Calculated properties

According to r²SCAN, a Ga atom (bonded to 4 O; 3.57 Å from the defect) at an O vacancy holding two H (charge +2; as one H on metal and a hydroxyl; the missing O was bonded to 2 In and 2 Zn; nearest metals In at 1.9 Å, In at 2.1 Å, Zn at 2.4 Å, Zn at 3.1 Å and Ga at 3.6 Å) in underdense amorphous InGaZnO$_{4}$ of density 5.53 g/cm³ (remark: not checked against measurements; a learned potential made the glass; without the cell's charged background, about 0.2 eV higher per unit of positive charge; with the core hole its sign may differ) has an initial-state Ga 1s binding-energy shift (relative to its element's mean in the defect-free film) of 0.62 eV and an initial-state Ga 1s binding-energy shift (relative to the same atom without the defect) of 0.10 eV.